compound	space group	case	functional	remark	result
aq. reaction forming SiF(OH)₃ plus Ge(OH)₄ from HF plus Si(OH)₃(OGe(OH)₃)	-	undissociated species, c = 1 mol/L, pure H2O as implicit solvent only	PBE0-D3(BJ)/SMD//B3LYP-D4	checked against only a few measurements; the continuum hydrates HF too weakly	reaction Gibbs energy ΔrG at 25 °C -37.1 kJ/mol
monoclinic ZrO2(001) on amorphous SiO2	-	O atom (bonded to 2 Zr at 1.93 to 1.95 Å with an angle of 155°; 0.7 Å into the monoclinic ZrO2 from the interface) in a stack	PBEsol ΔSCF on HSE06 geometries	atoms' shifts narrowly missed their lab check; one small model of the interface	O 1s core-electron binding energy (CEBE) minus its mean inside the monoclinic ZrO₂ -0.45 eV; initial-state part of the O 1s shift (relative to the mean line inside the monoclinic ZrO2) -0.53 eV; final-state (screening) part of the O 1s shift (relative to the mean line inside the monoclinic ZrO2) 0.08 eV
amorphous SiO₂ slab bearing 4.1 OH per square nanometer of surface	-	band of the Si-O stretch of OH bonded to Mo and Si (mixed with the motion of the slab's own bonds; one mode per cell) at the reacting site before the step O-H* + O-MoCl4* → (O)2MoCl3* + HCl (earlier: MoCl5 binds at O-H and loses Cl as HCl), supercell cross-section 1.5 nm²	r²SCAN+rVV10	such values missed their lab check in r2SCAN+rVV10; one small patch, and a learned potential made the glass; less sure, as it couples to atoms that were held	harmonic frequency 833 1/cm
self-trapped holes (a peroxide at charge +2) in amorphous Ga-Zn oxide (Ga:Zn = 2:1)	-	on atoms within a few Å of an O site at the top of the valence band, originally bonded to Ga at 1.82 Å, Zn at 1.90 Å, Zn at 1.93 Å, Fermi level at the conduction band minimum, against the perfect film	r²SCAN	a learned potential made the glass; not checked against measurements, and a related check on crystals missed; one site in one model; the holes would rather be in the valence band	charged-state formation energy (q = +2) 4.58 eV
Si₂Cl₆ on am-HfO₂ with a surface OH concentration of 6.7×10¹⁴ cm⁻²	-	molecular adsorption, coverage 0.84 nm⁻²	RPBE-D3//r²SCAN+rVV10	not checked against measurements; one small patch, and a learned potential made the glass; at best metastable, as a reacted form is lower in r2SCAN+rVV10	E_slab+ads − E_slab − E_ads,free -1.17 eV
diamond cubic Si	Fd-3m	Zn on Si's site next to a vacancy of Si, net spin 1 μB at charge -1 and 2 μB at charge -2, in a metastable form at charge -2	r²SCAN	it has rearranged away from the named sites; the spin is unsure; one charge would lose its carrier to a band; this method missed its lab check	(−1/−2) charge transition level above the VBM 0.82 eV; (−1/−2) charge transition level below the CBM -0.05 eV
bimolecular surface reaction of Al(CH₃)₃F and MoF₅ adsorbates to Al(CH₃)₂F and Mo(CH₃)F₅ adsorbates on the (321) face of molybdenum	-	-	rev-vdW-DF2	this method missed its lab check; a bond is so stretched that an adsorbate may be little more than its pieces; the barrier may be far too high, as the path may not begin at the reactant's lowest pose; only an estimate, as no saddle converged	ETS − EIS, with the reactants adsorbed separately as the initial state 1.17 eV
gas-phase dissociative ionization e⁻ + WF5(OiPr) → WF5⁺ + OiPr + 2 e⁻	-	-	r²SCAN-D4//ωB97X-D3(BJ)	not checked against measurements	thermochemical threshold at 0 K 12.92 eV